## rubidium auride (RbAu) in Pm-3m, Zn incorporated on the Au sublattice (Zn_Au), 1 in 16
r²SCAN results
lattice constant a: 4.106 Å
mean distance from the doped site to its 8 nearest neighbours: 3.682 Å
change in volume per atom: 0.564 %

## TiS2, Sb substituting for Ti in a sheet, 1 in 12
GGA-PBE results
work function: 5.76 eV

## Cd8S7Se in Cmmm, neutral Cd vacancy (site 4 of 4), 32-atom cell, from the pure elements
GGA-PBEsol results
remark: doubtful
formation energy: 2.56 eV

## alpha-LiFeO2-type lithium indium oxide
SevenNet-l3i5 (machine-learned potential) results
volume: 11.4 Å³ per atom

## NbTaK2O6 in P4mm
GGA-PBE results
formation energy: -2.62 eV per atom

## Ru2LaSi2 in I4/mmm, Ni incorporated on the Si sublattice (Ni_Si), 1 in 10
GGA-PBEsol results
density of states within about 0.4 eV of the Fermi level: 0.607 states/eV per atom

## ordered InSe0.5S0.5 in R3m, two-dimensional (2D) nanosheet, 2 layers
r²SCAN+rVV10 results
remark: doubtful
electron affinity: 4.72 eV

## ScInO3 in C2/m, (001) face, 13.1 Å film
GGA-PBE results
surface energy: 0.79 J/m²

## Si3Ge2Sn in P3m1, (11-20) face, 6.0 Å film, hydrogen-capped
GGA-PBE results
remark: doubtful: it includes the strain energy of another functional's geometry
surface energy relative to the bulk and H2 molecules: 0.176 J/m²

## molybdenum ditelluride (MoTe2), Sb incorporated on the Te sublattice (Sb_Te) in a sheet, 4.17% Sb
GGA-PBE results
remark: doubtful
work function: 4.84 eV

## AuPb2 in I4/mcm
PET-OMAD-S (machine-learned potential) results
formation energy: -0.07 eV per atom
experiment: formation enthalpy = -6.3 kJ/mol (tetragonal, 298 K)

## GaIn4Sb4As in Imm2
LDA results
volume: 31.2 Å³ per atom

## scandium aluminate (ScAlO3) in R3m, (11-20) face, 6.4 Å film
GGA-PBEsol results
mean distance to the nearest neighbour: 1.867 Å
distance between the film's outermost nuclei: 5.018 Å
shortest distance between two atoms: 1.776 Å

## Ga2Al3AsSb4 in Cm
r²SCAN results
electron effective mass: 0.18 electron masses

## Ta3ZrHf2N6 in P3m1, O incorporated on the N sublattice (O_N) (site 6 of 6), 1 in 24
GGA-PBEsol results
density of states within about 0.4 eV of the Fermi level: 0.302 states/eV per atom

## NbW4 in R-3m, (0001) surface, 13.9 Å film
MACE-MPA-0 (machine-learned potential) results
surface energy: 3.92 J/m²

## Al8P7As in Cm
LDA results
calculated widest gap near the Fermi level: 0.536 eV
calculated gap between filled and empty levels: 0.536 eV

## InAlSc2N4 in Cm
GGA-PBEsol results
mean electronic relative permittivity: 8.700

## rock-salt AgCl in Fm-3m, (001) surface, 5.4 Å film
LDA results
remark: doubtful: it includes the strain energy of another functional's geometry
surface energy: 0.34 J/m²

## lead(II) oxide (PbO) in Pmn21, two-dimensional (2D) nanosheet, 3 layers
HSE06@PBE results
ionization energy: 5.43 eV

## α-cesium chloride in Pm-3m, (110) face, 5.7 Å film
GGA-PBEsol results
ionization energy: 5.50 eV
experiment: CsCl (Pm-3m): ionisation energy = 7.71 eV (photoelectric threshold)

## Ga2CaGeTe in P63mc, neutral Ga-on-Te antisite defect (Ga_Te), 30-atom cell
GGA-PBEsol results
density of states within about 0.4 eV of the Fermi level: 0.249 states/eV per atom

## tellurium dioxide (TeO2) in P43212, (001) face, 9.3 Å film
PBE+D3(BJ) results
ionization energy: 5.47 eV

## CdCl2, Sb substituting for Cd in a sheet, 14.3% Sb
HSE06@PBE results
calculated widest gap near the Fermi level: 3.161 eV
calculated gap between filled and empty levels: 1.557 eV
net spin moment of the cell: 1 μB
largest spin moment on one atom: 0.325 μB